DFT results

Q: What does r²SCAN+rVV10 give for the etch step (*O)Si(OH)3 + H2O(g) → *OH + Si(OH)4(g) (H2O breaking the last Si-O back bond, with a neighbouring group of the surface as the proton's relay; once the site has reacted with 2 H2O) on a-SiO2 surface with OH coverage of 4.1 nm⁻² (at the Si that starts bonded to O at 1.62, O at 1.63, O at 1.63 and O at 1.63 Å, whose 1.63 Å bond breaks, 1.45 nm² cell) (remark: one patch of a glass that a learned potential made; one site of one small amorphous model; the surface is metastable, as it has a lower form)?
A: The zero-point vibrational energy (ZPVE) correction to the barrier height from the adsorbed state is -0.08 eV, the ZPE(TS) − ZPE(separated reactants) is 0.03 eV, the change in zero-point energy upon adsorption, before reaction is 0.11 eV and the ZPVE term in ΔEr (sep. reactants → sep. products) is 0.00 eV.

Task: estimate the r²SCAN+rVV10 result for the reaction SiH3Cl(g) → SiH2Cl* + H* (dissociative adsorption) at two top atoms that surface each other across a trough (bare Si and bare Si) on otherwise H-passivated Si(110) surface (1.25 nm² cell).
Answer: ZPE(TS) − ZPE(adsorbed state) -0.06 eV, ΔZPE of the transition state relative to the separated reactants -0.05 eV, change in zero-point energy on adsorption, before reaction 0.01 eV and zero-point energy correction to the reaction energy from the separated reactants to the product 0.05 eV